Calculated properties

Calculations on a (110)-oriented surface of In2Ti2O7 [C2/m] (film 15.6 angstroms in thickness) with DFT-HSE06 yield an ionization potential of 8.13 eV.

Calculations on a neutral Te-site vacancy (VTe) in a sheet of TeAsCl (calculated in a cell of 36 atoms) with DFT-HSE06 (remark: doubtful) yield an ionization potential of 6.55 eV.

With r2SCAN+rVV10, we obtain for a (001)-oriented surface of CsVSe2 [C2/c] (film 8.0 angstroms in thickness) an ionization potential of 4.21 eV.

Calculations on a (100)-oriented surface of LiGdO2 [Pnma] (film 11.3 angstroms in thickness) with DFT-PBEsol yield an ionization potential of 5.53 eV.

With rev-vdW-DF2, we obtain for the (100) surface of Cd3Zn3S4Se2 [C2] (18.1 Å film) an ionization potential of 6.00 eV.

With DFT-HSE06, we obtain for a (010)-oriented surface of MgCdZnSe3 [Imm2] (film 4.2 angstroms in thickness) an ionization potential of 6.51 eV.

With DFT-r2SCAN, we obtain for a (001)-oriented surface of Lu4Hf3O12 [P-1] (film 12.4 angstroms in thickness) an ionization potential of 5.95 eV.

Calculations on a (010)-oriented surface of ordered Mg0.25Cd0.75S0.25Se0.75 [Cm] (film 10.6 angstroms in thickness) with DFT-r2SCAN yield an ionization potential of 6.19 eV.

Calculations on a (100)-oriented surface of SrGaAlSe4 [P4/nbm] (film 11.5 angstroms in thickness) with DFT-HSE06 yield an ionization potential of 6.65 eV.

Calculations on a (100)-oriented surface of KAgSe [P4/nmm] (film 4.4 angstroms in thickness) with PBEsol+D3(BJ) yield an ionization potential of 2.41 eV.

Calculations on a neutral O vacancy (next to 2 Pt and 1 Sn) in a sheet of SnPtO4 (36-atom cell) with HSEsol (remark: doubtful) yield an ionization potential of 8.01 eV.

With SG4, we obtain for a (100)-oriented surface of α-V2O5 [Pmmn] (film 7.1 angstroms in thickness) an ionization potential of 7.52 eV.

Calculations on the (100) surface of Cd2SnSiP4 [I-4] (11.5 Å film) with DFT (LDA) yield an ionization potential of 5.20 eV.

Calculations on a (001) surface slab of FeF2 (~10 Å thick, outermost F replaced by Cl) with DFT-HSE06 (remark: doubtful: the result may owe much to the strain of another method's geometry) yield an ionization potential of 6.85 eV.

With DFT-r2SCAN, we obtain for a neutral Mn-on-Ca antisite defect (MnCa) in a sheet of Ca2MnI6 (calculated in a cell of 36 atoms) an ionization potential of 6.45 eV.

Calculations on the (11-20) surface of Na4HgP2 [R-3m] (9.9 Å film) with HSE06@PBE yield an ionization potential of 3.95 eV.

With DFT-r2SCAN, we obtain for a (10-10)-oriented surface of InNiF6 [R-3] (film 5.8 angstroms in thickness) an ionization potential of 9.13 eV.

With DFT-HSE06, we obtain for a (100)-oriented surface of ordered Hf0.5Ti0.5S2 [P2_1] (film 11.6 angstroms in thickness) an ionization potential of 6.63 eV.

Calculations on a (11-20)-oriented surface of HgBiAs [P3m1] (film 4.1 angstroms in thickness) with DFT-HSE06 (remark: doubtful: this k-mesh is coarse for a metal) yield an ionization potential of 4.64 eV.

Calculations on a neutral Te-on-Se antisite defect (TeSe) in a sheet of Sb2SeTe2 (calculated in a cell of 20 atoms) with mTASK (remark: doubtful) yield an ionization potential of 5.07 eV.

Calculations on Ge incorporated on the Si sublattice (GeSi) in a sheet of SiP (1/32 substitution) with DFT-HSE06 yield an ionization potential of 6.43 eV.

Calculations on Li incorporated on the Cu sublattice (LiCu) in a sheet of CuGeO3 (1/6 substitution) with DFT-r2SCAN yield an ionization potential of 6.98 eV.

Calculations on a (100)-oriented surface of K2HgSeTe [P2_1/m] (film 15.9 angstroms in thickness) with DFT-r2SCAN yield an ionization potential of 4.01 eV.

Calculations on a (010)-oriented surface of KBa2BiO5 [Immm] (film 12.9 angstroms in thickness) with DFT-r2SCAN yield an ionization potential of 4.93 eV.

Calculations on the (11-20) surface of LaLuO3 [P3m1] (7.5 Å film) with DFT-PBEsol yield an ionization potential of 4.20 eV.

With MS0, we obtain for a (100)-oriented surface of LaRh2B2N [I4/mmm] (film 3.9 angstroms in thickness) an ionization potential of 3.96 eV.

Calculations on a (110)-oriented surface of RbKS [Pnma] (film 10.6 angstroms in thickness) with DFT-HSE06 yield an ionization potential of 3.53 eV.

Calculations on a (100)-oriented surface of orthorhombic CdSnO3 (film 11.2 angstroms in thickness) with DFT-PBEsol yield an ionization potential of 6.47 eV.

Calculations on a (001)-oriented surface of RbHgSbSe3 [P2_1/c] (film 4.2 angstroms in thickness) with DFT-HSE06 yield an ionization potential of 5.13 eV.

Calculations on a 2D sheet of SbSeO [C2] (1L) with r2SCAN+D3(BJ) yield an ionization potential of 5.04 eV.

With DFT-r2SCAN, we obtain for a sheet of CoSb2F12 [P-1] (2 layers) an ionization potential of 8.36 eV.

With TASK, we obtain for the (001) surface of AgNO3 [P21212] (20.4 Å film) an ionization potential of 6.49 eV.